Computed values

compound, space group, system, method, remark, mean lattice thermal conductivity at 500 K by the Boltzmann equation in r2SCAN+U [W/(m K)], lattice thermal conductivity in its worst direction at 500 K by the Boltzmann equation in r2SCAN+U [W/(m K)], ratio of the best direction's lattice thermal conductivity to the worst's at 500 K by the Boltzmann equation in r2SCAN+U
σ-Ni2P2O7, P2_1/c, temperature: 500, Boltzmann equation in r2SCAN+U, without scattering by spins, 2.27, 2.11, 1.17